DFT results

| formula | space group | case | method | remark | result | experiment |
|---|---|---|---|---|---|---|
| Pb2Ti3O8 | C2/m | (110) surface, 5.3 Å film | HISS | - | calculated bandgap 4.80 eV | - |
| wolframite-type MgWO4 | P2/c | Na substituting for Mg, 1 in 4 | M08-SO | doubtful | calculated widest DOS gap near the Fermi level EF 3.963 eV | undoped MgWO4 (wolframite, P2/c): band gap = 4.06 eV (direct, optical absorption) |
| InGaAl2P4 | P2221 | neutral P vacancy (next to 2 Al, 1 Ga and 1 In), 32-atom cell, from the pure elements | r²SCAN | - | defect formation enthalpy ΔHf 3.70 eV | - |
| NiPt5Al2 | I4/mmm | - | HSE | - | formation enthalpy -0.86 eV atom⁻¹ | - |
| Zr2N2O | C2/m | (100) surface, 9.5 Å film | DFT-LDA | - | ionization potential (IP) 4.60 eV | - |
| Ag₇In | Fm-3m | point defect Sn_In, 1 in 4 | N12 | - | near-Fermi-level density of states (DOS, window half-width ≈ 0.4 eV) 0.247 states/eV per atom | - |
| ordered TiSi₁.₂₅Ge₀.₇₅ | Cm | - | DFT-LDA | - | calculated bandgap 0.00 eV | - |
| CsNa₂TaS₄ | I-42m | (1 0 0)-oriented surface, 14.4 Å film | DFT-LDA | - | conduction band minimum below the vacuum level 3.83 eV | - |
| Ca₂MgCu₄ | I4/mcm | (1 0 1)-oriented surface, 12.0 Å film | r²SCAN | - | average nearest-neighbour interatomic distance 2.552 Å; vertical distance between the film's topmost and bottommost nuclei 11.43 Å; shortest interatomic distance d_min 2.315 Å | - |
| La₄P₄SeS₃ | Pmn2₁ | - | HSE | - | formation enthalpy -1.82 eV atom⁻¹ | - |
| TaGeSb | P4/nmm | (1 0 0)-oriented surface, 7.4 Å film | HSE | doubtful: it includes the strain energy of another functional's geometry | surface energy per unit area 1.68 J m-2 | - |
| PbZrO₃ | Imma | point defect Ga_Pb, 1 in 8 | r2SCAN+rVV10 | - | substitution energy 1.88 eV | - |